[DFT (r2SCAN)] Co₂CuAg₄Al (P4mm, no. 99) (remark: doubtful): spin polarization ratio near the Fermi energy = -40.60 %
[optB88-vdW] Sr₂P(001) slab (Fd3̄m, no. 227), 6.2 Å thick film: D(E) averaged from about 0.2 eV below to about 0.2 eV above E_F = 0.809 states/eV per atom